DFT results

r2SCAN meta-GGA gives Al_{Ge} in rhombohedral GeSb2Te4 (space group R-3m, no. 166) (1/4 substitution) a unit-cell edge length a of 4.288 Å, a lattice constant c of 39.30 Å, a ⟨d⟩ from the doped site to its 6 NNs of 2.862 Å and a relative change in mean atomic volume of 0.606 %.

DFT (PBE) predicts that S_{C} in rhombohedral titanium tantalum carbide TiTaC2 (space group R-3m, no. 166) (doped with 25% sulfur) has a density of states N(E) averaged over approximately E_F ± 0.4 eV of 0.553 states/eV per atom.

r2SCAN meta-GGA predicts that neutral Vac_{Al} in cubic AlCs3F6 (simulation box of 40 atoms) has a net spin magnetic moment per cell of 3 μ_B and a largest local magnetic moment (spin contribution) of 0.406 μ_B.

DFT (PBEsol) gives neutral Vac_{As} in tetragonal Mg3Li2As2Se (space group P4/mmm, no. 123) (simulation box of 32 atoms) a density of states N(E) averaged over approximately E_F ± 0.4 eV of 0.147 states/eV per atom.

r²SCAN+D3(BJ) gives trigonal Hf3Se5S (space group P31m, no. 157) an electron effective mass m* of 0.51 m₀.

DFT (PBE) predicts that the (11-20) face of rhombohedral Hg2STe (space group R3m, no. 160) (slab thickness = 6.5 Å) has a specific surface energy of 0.11 J/m2.

DFT-LDA predicts that the (110) surface of Pb2SSe (space group P4/mmm) (6.0 Å film) (remark: doubtful: it includes the strain energy of another functional's geometry) has a specific surface energy of 0.31 J/m2.

LAK gives Sn substituting for Ge in Ti3C2Ge (space group P63/mmc) (16.7% Sn) a density of states N(E) averaged over approximately E_F ± 0.4 eV of 0.308 states/eV per atom.

DFT (PBE) gives the (0 1 0) face of orthorhombic Ta-W compound TaW (space group Cmmm, no. 65) (slab thickness = 13.7 Å) a calculated electronic band gap of 0.00 eV.

r2SCAN meta-GGA predicts that monoclinic niobium vanadium oxide NbVO5 (space group P2/m, no. 10) has an electron effective mass m* of 1.43 m₀.

r2SCAN meta-GGA predicts that the (0 0 1) face of B20 NiSi (slab thickness = 13.4 Å) has a density of states N(E) averaged over approximately E_F ± 0.2 eV of 0.314 states/eV per atom.

HSE06 hybrid DFT predicts that the (1 1 0) face of orthorhombic potassium sodium lithium telluride KNaLi2Te2 (space group Pmma, no. 51) (slab thickness = 9.3 Å) has a calculated electronic band gap of 2.82 eV.

DFT (PBEsol) predicts that the (1 1 0) face of orthorhombic indium gallium phosphide InGaP2 (space group Pmn2_1, no. 31) (slab thickness = 7.1 Å) has an average nearest-neighbor distance ⟨d_NN⟩ of 2.413 Å, a film thickness (nucleus to nucleus) of 7.051 Å and a shortest interatomic distance d_min of 2.272 Å.

r2SCAN meta-GGA predicts that P_{O} (site 2 of 4) in rhombohedral cadmium zinc oxide CdZn2O3 (space group R3, no. 146) (1/12 substitution) has a unit-cell edge length a of 5.859 Å, a lattice constant c of 16.83 Å, a ⟨d⟩ from the doped site to its 4 NNs of 2.331 Å and a relative change in mean atomic volume of 4.825 %.

DFT (PBE) predicts that a neutral In vacancy in InSb (space group P3m1) (36-atom cell) (remark: doubtful: the moment doesn't fit the electron count, so bands are partly filled on this k-mesh) has a net spin magnetic moment per cell of 0.604 μ_B and a largest local magnetic moment (spin contribution) of 0.035 μ_B.

DFT (PBEsol) predicts that tetragonal HfO2 (remark: doubtful: it includes the strain energy of another functional's geometry) has a ΔE_f of -3.63 eV atom⁻¹. When HfO2 (phase not stated) is measured, the formation enthalpy is -1113 kJ/mol (298 K).

DFT-LDA gives a neutral Te vacancy (3-fold site) in GeSb2Se2Te2 (space group R3m) (28-atom cell, from the pure elements) (remark: doubtful: it includes the strain energy of another functional's geometry) an E_f of 1.71 eV.

DFT (PBE) predicts that N_{O} in rutile GeO2 (space group P4_2/mnm, no. 136) (-2% biaxial strain in the (001) plane, 1/16 doping) has a net spin magnetic moment per cell of 1 μ_B and a largest local magnetic moment (spin contribution) of 0.560 μ_B.

DFT (PBE) predicts that neutral Va_{C} (next to 3 Ga and 1 V) in rhombohedral gallium vanadium carbide GaVC2 (space group R3m, no. 160) (28-atom supercell, elemental reference states) (remark: doubtful) has an E_f of 0.16 eV.

DFT-LDA gives a sheet of trigonal MoSeTe (space group P-3m1, no. 164) (3-layer-thick film) (remark: doubtful) an EA of 3.96 eV.

DFT (PBE) gives TiRu3O8 (space group Immm) a ΔE_f of -1.51 eV atom⁻¹.

SCAN gives monoclinic In2GaB3Al2P8 (space group Pm, no. 6) (remark: doubtful: it includes the strain energy of another functional's geometry) a ΔE_f of -0.21 eV atom⁻¹.

DFT (PBEsol) gives orthorhombic Pt-Ni-Al compound PtNi3Al4 (space group Cmmm, no. 65) a ΔE_f of -0.75 eV atom⁻¹.

HSE06@PBE predicts that the (1 1 0) face of zinc blende ZnSe (space group F-43m, no. 216) (slab thickness = 6.1 Å) has a calculated electronic band gap of 2.83 eV. As measured, ZnSe (F-43m) has a band gap of 2.7 eV (p-type).

DFT (PBE) gives neutral Vac_{Nb} (next to 1 C and 5 N) in monoclinic Nb4CN3 (space group Cm, no. 8) (24-atom supercell, elemental reference states) an E_f of 3.37 eV.

vdW-DF-C09 gives the (11-20) surface of MgAl2 (space group P-3m1) (7.4 Å film) (remark: doubtful) a density of states N(E) averaged over approximately E_F ± 0.2 eV of 0.535 states/eV per atom.

DFT (PBEsol) gives a (010) film of InGaN2 (about 12 Å thick (on the ordered crystal's own axes), with Sc for the outermost In) an EA of 2.51 eV.

PW91 predicts that the (11-20) face of trigonal Hg2SSe (space group P3m1, no. 156) (slab thickness = 4.3 Å) has an EA of 3.81 eV.

SevenNet-0 (machine-learned potential) gives neutral Vac_{Ba} in hexagonal barium silver arsenide BaAgAs (space group P6_3/mmc, no. 194) (24-atom supercell, elemental reference states) an E_f of 3.13 eV.

DFT (PBEsol) gives the (0 0 1) face of monoclinic hafnium titanium oxide HfTiO4 (space group C2/m, no. 12) (slab thickness = 12.9 Å) a calculated E_g^dir of 3.295 eV.

SCAN predicts that Sc_{V} (next to 3 Se and 3 Te) in trigonal V2S2SeTe (space group P3m1, no. 156) (doped with 25% scandium) has a density of states N(E) averaged over approximately E_F ± 0.4 eV of 0.388 states/eV per atom, a DOS spin polarization near E_F of -7.63 %, a net spin magnetic moment per cell of 3.15 μ_B and a largest local magnetic moment (spin contribution) of 1.108 μ_B.

PET-OMat-S (machine-learned potential) predicts that orthorhombic AlGa4PAs4 (space group Imm2, no. 44) has a ΔE_f of -0.38 eV atom⁻¹.